First-principles data

W2S3Se (R3m), -1.2% biaxial strain in the (0001) plane / r2SCAN+D3(BJ) / E_strain: 5.001 meV per atom / mean biaxial stress (tension positive): -3.658 GPa
CuAg2NbS3Te (Cm), Cm configuration, 50% heteroatomic pairs / HSE06 hybrid DFT / enthalpy of formation: -0.58 eV per atom
YHf2Al4 (I4/mmm) / DFT-LDA (remark: doubtful: it includes the strain energy of another functional's geometry) / enthalpy of formation: -0.40 eV per atom
In7AsSb6 (I-4m2) / DFT (PBEsol) / enthalpy of formation: -0.08 eV per atom
Ru3Ge (Fm-3m) / GAM / enthalpy of formation: -0.09 eV per atom
Ta4Re (I4/m), at 10 GPa / r2SCAN meta-GGA / mean density of states in a window of roughly ±0.2 eV centred on EF: 0.733 states/eV per atom
NbTiMoS6 (P3m1) / DFT-LDA (remark: doubtful: it includes the strain energy of another functional's geometry) / enthalpy of formation: -1.17 eV per atom
NbAg5 (P4/mmm) / DFT (PBEsol) / reflectance R at λ = 589 nm: 67.39 % / n(589 nm): 1.722 / extinction coefficient k at 589 nm: 3.703 / n(193 nm): 0.977 / extinction coefficient k at 193 nm: 1.629
YMnFeSi2 (F222), I-4m2 configuration / PBEsol+DMFT / largest screened d-shell local moment in the paramagnetic phase: 2.037 μ_B / maximum equal-time d-shell moment: 2.613 μ_B
ordered Cd0.125Zn0.875Se (P3m1) / MACE-MPA-0 (machine-learned potential) / wavenumber of the lowest-lying optical phonon at the Brillouin zone centre (negative if imaginary): 22.33 cm-1
V2Mo2O7 (C2/m) / HSE06 hybrid DFT / net spin moment: 0.36 μB per atom
La2Pt8NiPd (P6/mmm), ε_biax = -1% in the (10-10) plane / r2SCAN meta-GGA / average volume per atom: 18.0 A^3/atom
C6H2F4O2 (P21/c), at 1 GPa / r2SCAN+D3(BJ) (remark: doubtful) / harmonic average of the effective mass of holes over crystal directions: 7.068 m_0
MgAg2ZrSe4 (I-4), in the MgAg2TiSe4 lattice / PBEsol+SOC / calculated VBM–CBM gap: 1.54 eV
MgLa2SiO6 (R-3) / HSE06 hybrid DFT / conduction-band effective mass: 0.70 m_0
TaRh (Pm-3m), in the ScRh lattice / r2SCAN meta-GGA (remark: doubtful: two programs disagree under PBEsol) / reflectance R at λ = 589 nm: 29.27 % / n(589 nm): 1.858 / extinction coefficient k at 193 nm: 2.967